DFT results

r2SCAN+rVV10 predicts that a surface In atom (bonded to 3 P, and to O of the adsorbate; 0.5 Å below the adsorbate-free surface's top heavy atom) beside intact adsorbed iPrOH on bare, unpassivated (110) InP (θ = 0.68 nm⁻²) has a distance from In to its nearest bonded P neighbour of 2.53 angstrom, a longest In–P bond length of 2.54 angstrom and a r(In_surf–O_ads) of 2.31 angstrom.